Simulation summary

| Crystal | Symmetry | System | Theory | Remark | Result |
|---|---|---|---|---|---|
| Al4Ca | I4/mmm | 0.2 at.% excess Al | r2SCAN + transition-state theory with r2SCAN vibrations | this method missed its lab check on diffusion in compounds; a lower path may exist | activation energy for net-transport (non-tracer) diffusion of Ca along the c axis at 300 °C 5.65 eV; log₁₀ of the c-axis Ca diffusivity for net mass transport (not the tracer diffusivity) in cm²/s at 100 °C -70.7; log₁₀ of the c-axis Ca diffusivity for net mass transport (not the tracer diffusivity) in cm²/s at 300 °C -44.5; log₁₀ of the c-axis Ca diffusivity for net mass transport (not the tracer diffusivity) in cm²/s at 400 °C -37.0; Arrhenius pre-exponential term for net Ca transport diffusivity along [001], not tracer diffusivity 200000 cm²/s; Va of D_Ca parallel to the c-axis (net-transport diffusivity, not tracer) 1.58 atomic volumes |
| Ca1 Si1 | Cmcm | Si-rich by 0.2 at.% | r2SCAN + transition-state theory with r2SCAN vibrations | this method missed its lab check on diffusion in compounds; a lower path may exist; uses lower magnetic states in which it wasn't relaxed | Ea of the net-transport (non-tracer) diffusivity of Ca along b at 300 °C 0.99 eV; log₁₀ of the b-axis Ca diffusivity for net mass transport (not the tracer diffusivity) in cm²/s at 100 °C -18.5; log₁₀ of the b-axis Ca diffusivity for net mass transport (not the tracer diffusivity) in cm²/s at 300 °C -13.8; log₁₀ of the b-axis Ca diffusivity for net mass transport (not the tracer diffusivity) in cm²/s at 400 °C -12.5; Arrhenius prefactor for net Ca transport diffusivity (not tracer diffusivity) along b 7e-06 cm²/s; activation volume ΔV* of the net-transport diffusion coefficient of Ca along b (not the tracer coefficient) 1.06 atomic volumes |
| Ca1 Si2 | R-3m | no deviation from stoichiometry | RPBE + transition-state theory with r2SCAN vibrations | the same calculation in r2SCAN missed its lab check on diffusion in compounds; a lower path may exist | local Arrhenius slope −kB ∂ln D/∂(1/T) at 300 °C for net-transport, non-tracer D of Ca within the basal plane 1.92 eV; log10 D of Ca (D in cm²/s, net transport, not tracer) at 100 °C, perpendicular to the c axis -26.4; log10 D of Ca (D in cm²/s, net transport, not tracer) at 300 °C, perpendicular to the c axis -17.3; log10 D of Ca (D in cm²/s, net transport, not tracer) at 400 °C, perpendicular to the c axis -14.8 |